Calculated properties

Cl12Cu4KSr3 (space group R32, No. 155)
functional: r2SCAN+U+rVV10
⟨q_Bader⟩(K): 0.89 e
⟨q_Bader⟩(Sr): 1.63 e
⟨q_Bader⟩(Cu): 0.72 e
⟨q_Bader⟩(Cl): -0.72 e

Ga4PtSc5 (space group P4/mmm, No. 123)
functional: r²SCAN
⟨q_Bader⟩(Sc): 1.45 e
⟨q_Bader⟩(Pt): -1.91 e
⟨q_Bader⟩(Ga): -1.33 e